{"compound": "the reaction CH3OH* → CH3* + OH* on Rh(211) precovered with 1.7 acac per nm²", "system": "1.78 nm² cell, acac: acetylacetonate", "method": "rev-vdW-DF2", "remark": "not checked against measurements", "reaction energy (each species adsorbed separately) [eV]": -0.63}
{"compound": "the reaction NHN* → N2* + H* on Pt(111)", "method": "harmonic transition-state theory on RPBE//rev-vdW-DF2", "remark": "the saddle is mainly another motion than the bond's breaking", "log10 of the forward rate constant in s⁻¹ (200 °C)": 7.9, "log10 of the forward rate constant in s⁻¹ (300 °C)": 9.0, "log10 of the forward rate constant in s⁻¹ (400 °C)": 9.7, "log10 of the backward rate constant in s⁻¹ (300 °C, per site at unit coverages)": -3.8}